{"compound": "rhombohedral TlOsBr6", "space_group": "R-3m", "system": "+0.75% axial strain in the [11-20] direction", "method": "HSE", "largest local spin magnetic moment μ_spin [μB]": 2.119}
{"compound": "LiRuSi2O6", "space_group": "R3", "method": "r²SCAN", "largest local spin magnetic moment μ_spin [μB]": 0.686}
{"compound": "BaTi2AlO6", "space_group": "Cm", "system": "-1% uniaxial strain along [001]", "method": "r²SCAN", "largest local spin magnetic moment μ_spin [μB]": 0.756, "ΔE vs. the undeformed cell [meV atom⁻¹]": 1.232, "applied uniaxial stress (σ > 0 for tension) [GPa]": -3.236}
{"compound": "LiLuNiSi", "space_group": "F-43m", "system": "on the lattice of LiScNiSi", "method": "r²SCAN", "largest local spin magnetic moment μ_spin [μB]": 0.000, "Voigt-Reuss-Hill Poisson ratio ν_VRH": 0.260, "longitudinal sound speed in the polycrystalline material [km s⁻¹]": 5.584, "aggregate shear-wave velocity VS [km s⁻¹]": 3.178, "Debye temperature ΘD from the average sound velocity [K]": 446.3}